When Al3W4N8 (P63/mmc, no. 194) is calculated with DFT (r2SCAN), the shear modulus is 220 GPa and the Young's modulus is 532 GPa. When Fe2Co (P-3m1) is calculated with DFT (r2SCAN), the shear modulus is 114 GPa and the Young's modulus is 287 GPa. We ran DFT (r2SCAN) on Ru2AlGe (Fm-3m) and found that its shear modulus is 112 GPa and its Young's modulus is 289 GPa. When Pb2Ti3O8 (C2/m, no. 12) is calculated with DFT (r2SCAN), the shear modulus is 38 GPa and the Young's modulus is 97 GPa.